crystal  space group  system  functional  remark  result
intermetallic Mg4Sn3  Immm  Sn_Mg⁰ defect (next to 7 Mg and 5 Sn), cell size N_atoms = 35  DFT (r2SCAN)  -  average outward displacement of the defect's nearest neighbors 0.034 angstrom; maximum displacement of a host atom from its unrelaxed position 0.277 angstrom
Zr2MnIr2NiAl2  P-4m2  Va_Ir⁰ defect (site 1 of 2), cell size N_atoms = 32  DFT (r2SCAN)  doubtful  average outward displacement of the defect's nearest neighbors -0.046 angstrom; maximum displacement of a host atom from its unrelaxed position 0.177 angstrom
intermetallic Zr3Pd2Zn  P4mm  Va_Zn⁰ defect, cell size N_atoms = 24  DFT (r2SCAN)  -  average outward displacement of the defect's nearest neighbors -0.040 angstrom; maximum displacement of a host atom from its unrelaxed position 0.265 angstrom
intermetallic Mg5Al9  R-3m  Mg_Al⁰ defect (site 2 of 3), cell size N_atoms = 56  DFT (r2SCAN)  -  average outward displacement of the defect's nearest neighbors 0.067 angstrom; maximum displacement of a host atom from its unrelaxed position 0.191 angstrom
copper indium antimonide (Cu4InSb)  F-43m  In_Cu⁰ defect, cell size N_atoms = 24  DFT (r2SCAN)  -  average outward displacement of the defect's nearest neighbors 0.077 angstrom; maximum displacement of a host atom from its unrelaxed position 0.195 angstrom
HfSnS2Se2  C2  Va_S⁰ defect (2-fold site), cell size N_atoms = 24  DFT (r2SCAN)  doubtful: the result may have an error that comes from the set-up or the analysis  average outward displacement of the defect's nearest neighbors 0.495 angstrom
GaAl2As2Sb  P1  Va_Al⁰ defect (site 3 of 4), cell size N_atoms = 48  DFT (r2SCAN)  -  average outward displacement of the defect's nearest neighbors -0.208 angstrom; maximum displacement of a host atom from its unrelaxed position 0.468 angstrom
intermetallic CaPt4Al6  P-6m2  Pt_Ca⁰ defect, cell size N_atoms = 66  DFT (r2SCAN)  -  average outward displacement of the defect's nearest neighbors -0.193 angstrom; maximum displacement of a host atom from its unrelaxed position 0.382 angstrom